1. Ca1 Gd4 N4 O1 [No. 87]: r2SCAN site moments (Gd) 6.91 μB, site moments (N) -0.11 μB